Simulation summary

crystal & case & theory & remark & magnitude of the ⁶⁷Zn quadrupole coupling constant C_Q, averaged over 7 sites where the metal is Zn [MHz] & min abs(C_Q) of ⁶⁷Zn over 7 sites where the atom is Zn [MHz] & maximum magnitude of the ⁶⁷Zn quadrupolar coupling constant C_Q over 7 sites where that atom is Zn [MHz] & 1σ scatter of absolute ⁶⁷Zn C_Q values over 7 sites occupied by Zn [MHz] & gallium-71 quadrupolar coupling magnitude C_Q averaged across 9 sites where the atom is gallium [MHz] & minimum absolute ⁷¹Ga quadrupolar coupling constant C_Q among 9 sites where that atom is Ga [MHz] \\
\hline
a-Ga-Zn-O (cation ratio Ga:Zn = 1:1) & nearest metal to an H on metal at an O vacancy holding two H (charge 0) & LAK on r2SCAN geometries & such values missed their lab check; a learned potential made the glass; some sites include a lasting rearrangement of the glass & 19.8 & 11.3 & 31.0 & 6.1 & 19.9 & 8.8 \\